transition-state theory on optB88-vdW//r²SCAN+rVV10 gives tetrakis(dimethylamido)hafnium adsorbed on a full inhibitor layer of 1,2,4-triazole (bound by triazole → C2H3N3*; 3.8 per nm²), less one molecule per cell, on Ru (0001), bare (surface cell area 1.57 nm²) (remark: not checked against measurements; it binds more strongly between the inhibitors; with estimated vibrations) an Arrhenius parameter Ea of molecular desorption at 250 °C of 1.04 eV, a log10[k_des,mol (s⁻¹)] at 150 °C of 6.7, a log10[k_des,mol (s⁻¹)] at 250 °C of 9.1 and a log10[k_des,mol (s⁻¹)] at 350 °C of 10.7.
LAK on r²SCAN geometries predicts that an O atom (bonded to 1 In, 2 Ga and 1 Zn; 2.40 Å from the defect) at an O vacancy holding two H (charge +2; as one H on metal and a hydroxyl; the missing O was bonded to 1 Ga and 3 Zn; nearest metals Zn at 1.8 Å, Zn at 1.9 Å, Zn at 2.1 Å, Ga at 2.4 Å and In at 3.4 Å) in amorphous In-Ga-Zn-O (In:Ga:Zn = 1:2:1) (remark: such values missed their lab check; a learned potential made the glass) has a ¹⁷O quadrupole coupling C_Q (eQV_zz/h) of -3.01 MHz.
ωB97M-V//ωB97X-D3(BJ) gives gaseous Zr(NEtMe) (name: (ethylmethylamido)zirconium) (remark: a ground state's spin is unsure) an E(cation, rearranged minimum) − E(cation, neutral geometry) of -0.15 eV and an energy change of the anion on relaxation from the neutral geometry of -0.11 eV.
rev-vdW-DF2 gives the reaction cyclo[CH2CH2CHCHCH]* → CpH* + H* on Sc/Si-terminated ScSi(010) (axes c < a < b) (remark: not checked against measurements) a surface reaction energy ΔE, each adsorbate in its own cell of 0.08 eV.